Simulation summary

Compound	Space group	System	Theory	Remark	Result
Al₄Zr₂C₅	#166	+1.5% (10-10) biaxial strain	MACE-MPA-0 (machine-learned potential)	-	ΔE vs. the undeformed cell 6.087 meV/atom; ⟨σ_∥⟩ (tension positive) 5.251 GPa
LiMgIr4Sn4	Pmm2	+1.5% biaxial strain in the (001) plane, other dimensions held	PBEsol	doubtful	ΔE vs. the undeformed cell 7.218 meV/atom
TaNbMn₂Ni₄	#123	under uniaxial strain of +1% in the [001] direction	MACE-MPA-0 (machine-learned potential)	-	ΔE vs. the undeformed cell 0.671 meV/atom; tension-positive uniaxial stress 1.654 GPa
Mg₂PbCl₆	#162	-1.5% (0001) biaxial strain	r²SCAN	-	ΔE vs. the undeformed cell 2.512 meV/atom; ⟨σ_∥⟩ (tension positive) -0.990 GPa